Simulation summary

strained Si(001)-2x1:H (+3.0% in-plane, negative for compression), reaction BH3(g) + H* → BH2* + H2(g) (exchange with a surface group; the two bonds swap partners) at a surface Si atom, 2.51 nm² surface cell / r²SCAN+rVV10 (remark: the saddle covers only a later part of the step) / zero-point correction to the activation barrier (from the adsorbed state): -0.16 eV / zero-point correction to the transition-state energy (relative to the separated reactants): -0.03 eV
the gas-phase reaction TiCp(OMe)3 → TiCp(OMe)2 + OMe / ωB97M-V//PBE0-D3(BJ) (remark: not checked against measurements; unsure, as CCSD(T) disagrees) / bond dissociation enthalpy at 298 K: 325.5 kJ/mol / Gibbs energy of reaction at 298 K and 1 bar: 274 kJ/mol / Gibbs energy of reaction at 500 K and 1 bar: 238 kJ/mol / Gibbs energy of reaction at 700 K and 1 bar: 202 kJ/mol
surface decomposition of MoBr3* to MoBr2* + Br* on the Si termination of tetragonal-phase MoSi2(112) / harmonic transition-state theory on RPBE//rev-vdW-DF2 / log10 of the forward rate constant in s⁻¹ (200 °C): 11.6 / log10 of the forward rate constant in s⁻¹ (300 °C): 11.8 / log10 of the forward rate constant in s⁻¹ (400 °C): 11.8 / log10 of the backward rate constant in s⁻¹ (300 °C, per site at unit coverages): 6.6
alpha-quartz SiO2 [P3221], B on Si's site next to interstitial Na, charge +1, C1 symmetry, local vibrational mode: the 3rd highest of 4, in a phonon gap / HSE06 at r²SCAN's lattice (remark: its lab check passed, but had no case like this) / harmonic wavenumber: 926 cm-1
ionization of the monoanion [GeCl4(OH)(H2O)]⁻ to the dianion [GeCl4(OH)2]²⁻ and H⁺ in aqueous media / ωB97M-V/SMD//B3LYP-D4 with 12 explicit outer waters plus a DLPNO-CCSD(T) correction found without them (remark: the same calculation in ωB97M-V/SMD missed its lab check; the method's mean absolute error on like measurements is 1.9 log units; a species often fell apart among outer waters) / pKa at 25 °C: 4.7
monoclinic HfO2 [P21/c], Ni on Hf's site, net spin 1 μB at charge -1 and 2 μB at charge -2 / DD-r²SCAN (remark: the spin is unsure; the host also self-traps holes; such barriers missed their lab check, and real ones can be far lower) / Marcus capture barrier (hole capture at charge -2): 0.06 eV
Si0.5Ge0.5(100)-(2×1), with one F on each dimer atom, etch step (*Ge)(*Si)SiF2 + HF(g) → (*Ge)SiF3 + *SiH (HF breaking the Si-Si back bond; once the site has reacted with 1 F2), at the Si that starts bonded to F at 1.59, F at 1.59, Si at 2.34 and Ge at 2.38 Å, whose 2.34 Å bond breaks, 1.22 nm² cell / r²SCAN+rVV10 (remark: this method missed its lab check on barriers; one random arrangement of the alloy) / activation barrier (from the adsorbed state): 1.46 eV / transition-state energy (relative to the separated reactants): 0.93 eV / reverse barrier: 2.24 eV
adsorption system AlH2(N(CH3)3) on ruthenium (0001) / r²SCAN+rVV10//rev-vdW-DF2 (remark: the same calculation in rev-vdW-DF2 missed its lab check) / formation energy (against Al(s), CH4(g), NH3(g) and H2(g)): -1.11 eV
decomposition of surface-bound CN into carbon and N adatoms on Rh(211) / non-spin-polarized r²SCAN+rVV10//rev-vdW-DF2 in VASP (remark: the same calculation in rev-vdW-DF2 missed its lab check; these minima needn't be the lowest) / forward barrier from the local minimum just before the transition state: 1.673 eV / reverse barrier from the local minimum just after the transition state: 0.423 eV
TiSi [Pnma], F at a vacancy trap on the Si sublattice, F uptake from HF with H2 evolution, at a site bordered by 3 Ti, counting the cost of creating the vacancy by moving one Si to its elemental phase / r2SCAN meta-GGA (remark: not checked against measurements) / solution energy (without zero-point energy): 1.51 eV / solution energy (with zero-point energy): 1.45 eV
amorphous In-Ga-Zn oxide (In:Ga:Zn = 4:1:1), O atom (bonded to 3 In and 1 Ga; 3.09 Å from the defect) at an O vacancy holding one H (charge +1; as H on metal; the missing O was bonded to 2 In, 1 Ga and 1 Zn; nearest metals Ga at 2.0 Å, Zn at 2.2 Å, In at 2.4 Å, In at 2.6 Å and In at 2.8 Å) / HSE06 on r²SCAN geometries (remark: such values missed their lab check; a learned potential made the glass) / quadrupole coupling C_Q of ¹⁷O: 3.28 MHz
4H-SiC, Cl_C–H_i, 4H polytype, charge +1, spin 1/2, on the quasi-cubic site of C, about C1 symmetry, nucleus: Cl with 4 Si at 2.21 to 2.51 Å, part of the defect, 2.51 Å from the atom with the most spin / DD-PBE0 on HSE06 geometries (remark: the sign means little, as η is near 1) / quadrupole coupling eQVzz/h of ³⁵Cl: 15.7 MHz